First-principles data

formula  space group  case  theory  remark  result
monoclinic HfGeSi4N8  Pm  -  GLLB-SC  -  mean electron effective mass 0.58 electron masses
monoclinic Hf3Si3N8  C2  (001) biaxial strain, ε = +1%  PET-OMAD-S+D3(BJ) (machine-learned potential)  -  volume 11.5 Å³ per atom
monoclinic ZrMo2S8  C2/m  -  r2SCAN+D3(BJ)  -  volume 22.7 Å³ per atom
tetragonal TaHf6  I4/mmm  -  PBEsol  -  elastic constant C44 70.27 GPa; Poisson's ratio (Hill average) 0.350; longitudinal speed of sound in a polycrystal 3.450 km/s; transverse speed of sound in a polycrystal 1.657 km/s; elastic Debye temperature 200.9 K
tetragonal HfZr4Zn  P4/mmm  (100) biaxial strain, ε = -1.5%  PBEsol  -  density of states within about 0.2 eV of the Fermi level 1.191 states/eV per atom; energy relative to the unstrained cell 4.549 meV/atom; mean in-plane stress, positive in tension -2.370 GPa
InGaMgSe4  R3m  -  PBEsol  -  formation energy -0.65 eV per atom
K2CaPbI6  Fm-3m  -  r2SCAN  doubtful  hole mass (harmonic mean over directions) 1.098 m_e
Rb2AgCrI6  P-3m1  spins ferromagnetic  r2SCAN  -  volume 40.5 Å³ per atom